DFT results

DFT (LDA) run on lead metastannate (PbSnO3) [Amm2, #38], +1.5% isotropic strain within the (010) plane finished: energy difference ΔE with respect to the unstrained lattice = 4.687 meV atom⁻¹, avg. in-plane stress (+ = tension) = 3.696 GPa
GFN1-xTB (tight binding) run on MnP-type NiSi [Pnma], +0.8% biaxial strain in the (001) plane (remark: doubtful: it relaxed to a cell whose proportions differ from the given one's by over 8%) finished: energy difference ΔE with respect to the unstrained lattice = 0.653 meV atom⁻¹, avg. in-plane stress (+ = tension) = 0.966 GPa
PET-OMAD-S (machine-learned potential) run on AlGa7P3As5 [Pm, #6], +2% isotropic strain within the (001) plane finished: energy difference ΔE with respect to the unstrained lattice = 8.169 meV atom⁻¹, avg. in-plane stress (+ = tension) = 2.927 GPa
DFT (PBE) run on PdNa2C2 [P-3m1, #164], -1% isotropic strain within the (0001) plane finished: energy difference ΔE with respect to the unstrained lattice = 1.264 meV atom⁻¹, avg. in-plane stress (+ = tension) = -0.673 GPa
PET-OMat-S+D3(BJ) (machine-learned potential) run on ZnHgTe2 [R3m, #160], (11-20) plane strained biaxially by +2%, remaining dimensions unchanged finished: energy difference ΔE with respect to the unstrained lattice = 7.651 meV atom⁻¹, avg. in-plane stress (+ = tension) = 1.839 GPa
PET-OMat-S (machine-learned potential) run on Sc3Fe2Si3 [Cmcm], +2.25% shear strain between [100] and [010] finished: energy difference ΔE with respect to the unstrained lattice = 2.254 meV atom⁻¹, shearing stress (τ) = 2.078 GPa
SevenNet-l3i5 (machine-learned potential) run on tin diselenide (SnSe2), isolated sheet, under an in-plane biaxial strain of -1.2% finished: energy difference ΔE with respect to the unstrained lattice = 2.312 meV atom⁻¹, mean in-plane stress (σ_xx + σ_yy)/2 (negative in compression) = -0.753 N/m
DFT (PBE) run on ScIn2GaO6 [R3], +2% biaxial strain in the (0001) plane (remark: doubtful) finished: energy difference ΔE with respect to the unstrained lattice = 9.347 meV atom⁻¹
PET-OMAD-S (machine-learned potential) run on C15 NaAu2, -1.5% uniaxial deformation along [110] finished: energy difference ΔE with respect to the unstrained lattice = 1.229 meV atom⁻¹, σ (uniaxial, tension positive) = -1.415 GPa
PET-OMat-S (machine-learned potential) run on VTiO4 [Pmn2_1, #31], sheared by +4.5% between the [001] and [100] axes finished: energy difference ΔE with respect to the unstrained lattice = 4.905 meV atom⁻¹, shearing stress (τ) = 2.062 GPa
MEAM (force field) run on Cu3Ni2 [I4/mmm, #139], uniaxial strain ∥ [110]: +3%, transverse dimensions constant finished: energy difference ΔE with respect to the unstrained lattice = 6.325 meV atom⁻¹, σ (uniaxial, tension positive) = 5.759 GPa
DFT (PBE) run on R-niobium pentoxide, +1% uniaxial deformation along [010] finished: energy difference ΔE with respect to the unstrained lattice = 0.914 meV atom⁻¹, σ (uniaxial, tension positive) = 2.038 GPa
PET-MAD-S 1.6 (machine-learned potential) run on rock-salt calcium sulfide [Fm-3m, #225], (001) plane strained biaxially by +1.5%, remaining dimensions unchanged finished: energy difference ΔE with respect to the unstrained lattice = 4.811 meV atom⁻¹, avg. in-plane stress (+ = tension) = 2.129 GPa
PET-OMat-S (machine-learned potential) run on Ag2NiGeO4 [Pmm2], +2% biaxial strain in the (001) plane, other dimensions held (remark: doubtful: it relaxed to a cell whose proportions differ from the given one's by over 8%) finished: energy difference ΔE with respect to the unstrained lattice = 9.137 meV atom⁻¹, avg. in-plane stress (+ = tension) = 5.831 GPa
DFT (LDA) run on 3R-molybdenum diselenide [R3m, #160], (0001) plane strained biaxially by +2%, remaining dimensions unchanged finished: energy difference ΔE with respect to the unstrained lattice = 10.56 meV atom⁻¹, avg. in-plane stress (+ = tension) = 4.513 GPa
MACE-MPA-0+D3(BJ) (machine-learned potential) run on Zn3MgO4 [Pmm2, #25], +0.75% isotropic strain within the (001) plane finished: energy difference ΔE with respect to the unstrained lattice = 0.372 meV atom⁻¹, avg. in-plane stress (+ = tension) = 0.651 GPa
rigid-ion Morse (force field) run on tetragonal barium titanate, -0.75% isotropic strain within the (100) plane (remark: doubtful) finished: energy difference ΔE with respect to the unstrained lattice = 0.959 meV atom⁻¹, avg. in-plane stress (+ = tension) = -1.622 GPa
DFT (PBEsol) run on wurtzite gallium nitride [P6_3mc, #186], -1.5% isotropic strain within the (11-20) plane finished: energy difference ΔE with respect to the unstrained lattice = 6.058 meV atom⁻¹, avg. in-plane stress (+ = tension) = -5.810 GPa
DFT (PBEsol) run on ZnCd2S2Se [Imm2, #44], -2.4% isotropic strain within the (010) plane finished: energy difference ΔE with respect to the unstrained lattice = 8.770 meV atom⁻¹, avg. in-plane stress (+ = tension) = -2.354 GPa
GFN1-xTB (tight binding) run on fluorite-type nickel disilicide, -2% uniaxial deformation along [110] finished: energy difference ΔE with respect to the unstrained lattice = -2.194 meV atom⁻¹, σ (uniaxial, tension positive) = 1.619 GPa
GFN1-xTB (tight binding) run on Pb5SeTe4 [R-3m, #166], -4.5% uniaxial deformation along [11-20] finished: energy difference ΔE with respect to the unstrained lattice = 10.12 meV atom⁻¹, σ (uniaxial, tension positive) = -2.305 GPa
SevenNet-l3i5 (machine-learned potential) run on CGeSi4 [Imm2, #44], +3% uniaxial deformation along [100] (remark: doubtful: it relaxed to a cell whose proportions differ from the given one's by over 8%) finished: energy difference ΔE with respect to the unstrained lattice = 5.458 meV atom⁻¹, σ (uniaxial, tension positive) = 3.398 GPa
DFT (LDA) run on AuTeI [P2_1/c, #14], -1.5% isotropic strain within the (010) plane (remark: doubtful: it includes the strain energy of another functional's geometry) finished: energy difference ΔE with respect to the unstrained lattice = -1.479 meV atom⁻¹
MACE-MPA-0+D3(BJ) (machine-learned potential) run on In6Te3Se2S [Cm, #8], sheared by +2.25% between the [010] and [001] axes finished: energy difference ΔE with respect to the unstrained lattice = 0.350 meV atom⁻¹, shearing stress (τ) = 0.157 GPa